{"formula": "Ba2Zr3O8", "sg": "C2/m", "case": "600 K", "xc": "r²SCAN", "lattice contribution to the thermal conductivity parallel to a [W/(m K)]": 2.0, "lattice contribution to the b-axis thermal conductivity [W/(m K)]": 2.5, "lattice thermal conductivity κl in the c direction [W/(m K)]": 3.0}
{"formula": "CsTlO2", "sg": "R-3m", "xc": "r²SCAN", "calculated VBM–CBM gap [eV]": 1.4}